Crystal  Symmetry  System  Method  Remark  Result
TaMoS$_3$Te  Imm2, #44  -  r2SCAN  -  D(E) averaged from about 0.4 eV below to about 0.4 eV above E$_F$ 0.304 states/eV per atom
MgNi$_2$Si$_2$  I4/mmm, #139  Zn incorporated on the Si sublattice (ZnSi), 1 in every 10 substituted  HSE06  -  D(E) averaged from about 0.4 eV below to about 0.4 eV above E$_F$ 0.355 states/eV per atom
Mg$_2$AuZn$_3$  R-3m, #166  -  r2SCAN  -  D(E) averaged from about 0.4 eV below to about 0.4 eV above E$_F$ 0.236 states/eV per atom
TlSe-type In$_{0.5}$Ga$_{0.5}$Se  -  -  r2SCAN  -  D(E) averaged from about 0.4 eV below to about 0.4 eV above E$_F$ 0.120 states/eV per atom
Nb$_2$Cr  I4/mmm, #139  -  MVS  -  D(E) averaged from about 0.4 eV below to about 0.4 eV above E$_F$ 1.114 states/eV per atom
AuCuAgIn4  P1  -  r2SCAN+D3(BJ)-ATM  -  D(E) averaged from about 0.4 eV below to about 0.4 eV above E$_F$ 0.360 states/eV per atom
SrMg$_6$Ge$_2$  P4/mmm, #123  Bi incorporated on the Ge sublattice (BiGe), 1 in every 8 substituted  r2SCAN+SOC  -  D(E) averaged from about 0.4 eV below to about 0.4 eV above E$_F$ 0.311 states/eV per atom
GdAl$_3$C$_3$  P6$_3$/mmc, #194  neutral Al vacancy (VAl) (3-fold site), supercell of 42 atoms  PBEsol  -  D(E) averaged from about 0.4 eV below to about 0.4 eV above E$_F$ 0.230 states/eV per atom; electron spin polarization in an energy window around E$_F$ 26.22 %; M$_{tot}$ per cell 39.08 Bohr magnetons; largest single-site spin moment (m$_{max}$) 6.869 Bohr magnetons
Y$_5$Ir$_3$  P6$_3$/mcm, #193  Lu incorporated on the Y sublattice (LuY) (14-fold site), 1 in every 20 substituted  r2SCAN+SOC  -  D(E) averaged from about 0.4 eV below to about 0.4 eV above E$_F$ 0.661 states/eV per atom
Sc6As2Te3Se  P-1  I substituting for Te (site 1 of 2), 1 in 9  HSE06  -  D(E) averaged from about 0.4 eV below to about 0.4 eV above E$_F$ 0.382 states/eV per atom
Zr$_3$TiWSi$_3$  P-6c2, #188  -  AM05  -  D(E) averaged from about 0.4 eV below to about 0.4 eV above E$_F$ 0.616 states/eV per atom
inverse perovskite Ce$_3$AlC  -  -  HSE06  -  D(E) averaged from about 0.4 eV below to about 0.4 eV above E$_F$ 0.591 states/eV per atom; electron spin polarization in an energy window around E$_F$ 13.13 %; largest single-site spin moment (m$_{max}$) 0.889 Bohr magnetons
V$_4$MnAl  P4/mmm, #123  Ti incorporated on the vanadium sublattice ($\mathrm{Ti_{V}}$) (next to 4 Al, 1 Mn and 9 V), 1 in every 16 substituted  HSE03  -  D(E) averaged from about 0.4 eV below to about 0.4 eV above E$_F$ 0.788 states/eV per atom
rock-salt TaC  Fm-3m  Al substituting for Ta, 12.5% Al  r2SCAN  -  D(E) averaged from about 0.4 eV below to about 0.4 eV above E$_F$ 0.289 states/eV per atom
Ba$_3$NbFe$_2$O$_9$  P-3m1, #164  neutral Fe vacancy (VFe), supercell of 30 atoms  HSE06  doubtful: the average over energy may be far from the value at the Fermi level itself, and can even change the other way  D(E) averaged from about 0.4 eV below to about 0.4 eV above E$_F$ 0.093 states/eV per atom; electron spin polarization in an energy window around E$_F$ 64.77 %
GaMg$_3$  Pm-3m, #221  -  r2SCAN  -  D(E) averaged from about 0.4 eV below to about 0.4 eV above E$_F$ 0.394 states/eV per atom
MgLa$_2$Sn$_9$  P4/mmm, #123  Ga incorporated on the Sn sublattice (GaSn) (site 3 of 4), 1 in every 18 substituted  HSE12s  -  D(E) averaged from about 0.4 eV below to about 0.4 eV above E$_F$ 0.431 states/eV per atom
TaNbWCo$_9$  Amm2, #38  -  TM  -  D(E) averaged from about 0.4 eV below to about 0.4 eV above E$_F$ 0.822 states/eV per atom
tr6-CaSi$_2$  -  Sr incorporated on the Ca sublattice (SrCa), 1 in every 8 substituted  LDA  -  D(E) averaged from about 0.4 eV below to about 0.4 eV above E$_F$ 0.199 states/eV per atom
CaPd$_6$In$_6$  Immm, #71  Au incorporated on the Pd sublattice (AuPd) (site 2 of 2), x_Au = 8.33%  HSE12s  -  D(E) averaged from about 0.4 eV below to about 0.4 eV above E$_F$ 0.384 states/eV per atom
PdNb$_2$S$_6$  C2/m, #12  -  r2SCAN  -  D(E) averaged from about 0.4 eV below to about 0.4 eV above E$_F$ 0.138 states/eV per atom
Mg$_4$Zn$_3$  R-3, #148  Li incorporated on the Mg sublattice (LiMg) (next to 8 Mg and 6 Zn), 1 in every 16 substituted  HSE06  -  D(E) averaged from about 0.4 eV below to about 0.4 eV above E$_F$ 0.266 states/eV per atom
NaCrF$_6$  Fm-3m, #225  -  v2-sregTM  doubtful: the run may have ended in a false, metastable or unconverged electronic or spin state  D(E) averaged from about 0.4 eV below to about 0.4 eV above E$_F$ 0.516 states/eV per atom
MgLaSn$_2$  I-42m, #121  Y incorporated on the La sublattice (YLa) (12-fold site), 1 in every 8 substituted  PBEsol  -  D(E) averaged from about 0.4 eV below to about 0.4 eV above E$_F$ 0.325 states/eV per atom